Task: estimate the GGA-PBEsol result for PtAu5 [P2/m].
Answer: ⟨dNN⟩ (Pt site, 12-fold coordination) 2.871 Å

Q: What does HSE give for CsK2AsO4 [I-42m] (ε_[110] = -0.5%, uniaxial)?
A: The computed band gap is 5.2 eV.

Q: What does r²SCAN give for CdZn5Se4Te2 [P31m] (+1.6% (0001) biaxial strain, out-of-plane dimension fixed)?
A: The hole effective mass (harmonic mean over directions) is 0.292 m0, the ΔE vs. the undeformed cell is 5.003 meV/atom and the mean in-plane stress σ∥ (positive = tensile) is 2.059 GPa.

Task: estimate the PET-OMat-S (machine-learned potential) result for ZrAgSb [Pnma].
Answer: isotropic shear modulus μ (Hill approximation) 27.22 GPa, isotropic Young's modulus in the Voigt–Reuss–Hill (VRH) scheme 74.42 GPa, Poisson's ratio (Voigt–Reuss–Hill average) 0.367, polycrystalline longitudinal sound velocity 3.972 km s⁻¹, transverse acoustic velocity vT in polycrystalline form 1.820 km s⁻¹ and Debye temperature from elastic constants 219.2 K

Q: What does HSE give for Nb2NiPt [Pmm2] (at 2 GPa)?
A: The volume per atom is 15 Å³ per atom.

Task: estimate the MACE-MPA-0 (machine-learned potential) result for TiFe2Ga [P4/mmm].
Answer: lowest zone-center optical phonon frequency (negative if imaginary) 160.5 cm-1

Q: What does EAM (force field) give for PdPt5 [C2/m] (-2.25% [010] uniaxial strain, lateral dimensions fixed)?
A: The ΔE vs. the undeformed cell is 9.969 meV/atom and the uniaxial stress σ (positive in tension) is -9.837 GPa.

Q: What does GGA-PBEsol give for β-zirconium monosilicide [Cmcm] (ε_[100] = +2.25%, uniaxial)?
A: The D(E) averaged from about 0.2 eV below to about 0.2 eV above EF is 0.271 states/eV per atom, the average Fermi velocity is 4.744 10⁵ m/s, the ΔE vs. the undeformed cell is 4.431 meV/atom and the uniaxial stress σ (positive in tension) is 3.750 GPa.